We ran DFT-HSE06 on ordered In0.5GaAl0.5S3(001) (C2/c) (thickness t = 12.4 Å) and found that its VBM depth below vacuum is 7.06 eV.
When LaIrAl(10-10) (P-62m) (thickness t = 12.2 Å) is calculated with DFT-r2SCAN, the D(E) averaged from about 0.2 eV below to about 0.2 eV above EF is 0.672 states/eV per atom.
We ran DFT-PBEsol on NbNi4P2 (P42/mnm) and found that its ΔEf is -0.73 eV per atom.
We ran DFT (LDA) on ordered Sn0.5GeSi1.5N4 (R3m) and found that its calculated largest spacing between adjacent energy levels near the Fermi level is 2.448 eV and its calculated energy separation between the highest filled and lowest empty states is 2.448 eV.
When the (101) surface of Ca4AlSn3 (I4/mcm) (8.0 Å film) is calculated with PET-OMat-S (machine-learned potential), the surface energy γ is 0.70 J/m².
When V(Ca)⁰ in a sheet of CaPS3 (supercell of 40 atoms) is calculated with PBEsol+D3, the net magnetic moment of the simulation cell (spin only) is 2 μ_B and the largest local spin magnetic moment μ_spin is 0.172 μ_B.
When La3RhSe2 (I4/mmm) is calculated with DFT-HSE06 (remark: doubtful: it includes the strain energy of another functional's geometry), the ΔEf is -1.73 eV per atom.
We ran DFT (LDA) on Co3GaAl2(110) (P4/mmm) (thickness t = 8.0 Å) and found that its WF is 5.11 eV.